Computed values

rev-vdW-DF2 on r2SCAN+rVV10 geometries predicts that Hf adatom on free-standing single-layer 1T-PtSe2 with a V_Pt monovacancy (remark: the same calculation in r2SCAN+rVV10 missed its lab check; may not be converged; the atom pulls one of the sheet's from its place; a much deeper state that heals the lattice may be missing) has an E_b at the lowest-energy site, relative to the free atom (positive = bound) of 11.90 eV. HSE06+rVV10 on r2SCAN+rVV10 geometries gives isolated Sr atom on substrate-free 1H-WS2 single layer with a through-thickness S divacancy, one S atom missing from each face at the same lateral site (remark: the same calculation in r2SCAN+rVV10 missed its lab check) an E_b at the lowest-energy site, relative to the free atom (positive = bound) of 3.52 eV, an E_TS − E_free atom for penetration through the sheet of 4.67 eV, an energy change from an adatom on the pristine sheet to the most stable site of -2.48 eV and an energy change from an adatom on the pristine sheet to the transition state for crossing the sheet of 5.71 eV. PBEsol on rescaled r2SCAN geometries gives the substitutional Si-S pair (both on Cu sites) in copper [Fm-3m] (108-site supercell, 3.09 Å apart, on lattice sites 2.53 Å apart, sharing no host neighbours) (remark: the same calculation in r2SCAN missed its lab check on indium's pairs in Cu and Ag) a binding energy of the complex (positive if association is favoured) of -0.106 eV. RPBE on r2SCAN+rVV10 geometries gives one Li atom on free-standing monolayer 1H-WSe2 with two neighbouring Se vacancies in the upper face (remark: the same calculation in r2SCAN+rVV10 missed its lab check) an E_b at the lowest-energy site, relative to the free atom (positive = bound) of 2.01 eV, an E_TS − E_free atom for penetration through the sheet of 1.85 eV, an energy change from an adatom on the pristine sheet to the most stable site of -1.33 eV and an energy change from an adatom on the pristine sheet to the transition state for crossing the sheet of 2.53 eV. PBEsol on rescaled r2SCAN geometries predicts that a pair of substitutional titanium atoms on the Al sublattice of aluminum [Fm-3m] (108-site supercell, 4.96 Å apart, on lattice sites 4.88 Å apart, sharing 2 host neighbours) (remark: the same calculation in r2SCAN missed its lab check on indium's pairs in Cu and Ag; takes r2SCAN's k-mesh correction, which is too large for this functional) has a binding energy of the complex (positive if association is favoured) of 0.011 eV. RPBE on r2SCAN+rVV10 geometries predicts that one Ni atom on free-standing monolayer 1H-MoS2 with O in place of both S atoms of one column (remark: the same calculation in r2SCAN+rVV10 missed its lab check; a site away from the opening is lower) has an E_b at the lowest-energy site, relative to the free atom (positive = bound) of 2.15 eV and an energy change from an adatom on the pristine sheet to the most stable site of 0.50 eV. rev-vdW-DF2 on r2SCAN+rVV10 geometries gives Sr single atom on free-standing 1L h-BN with a four-atom vacancy cluster (one N plus three neighbours) whose 6 rim atoms are substituted by O (remark: the same calculation in r2SCAN+rVV10 missed its lab check) an E_b at the lowest-energy site, relative to the free atom (positive = bound) of 1.28 eV and an energy change from an adatom on the pristine sheet to the most stable site of -1.05 eV. RPBE on r2SCAN+rVV10 geometries gives a single Ag adatom on suspended graphene with one C vacancy, biaxially stretched by 6% (remark: the same calculation in r2SCAN+rVV10 missed its lab check) an E_b at the lowest-energy site, relative to the free atom (positive = bound) of 2.19 eV, an E_TS − E_free atom for penetration through the sheet of -0.71 eV, an energy change from an adatom on the pristine sheet to the most stable site of -2.43 eV and an energy change from an adatom on the pristine sheet to the transition state for crossing the sheet of -0.95 eV.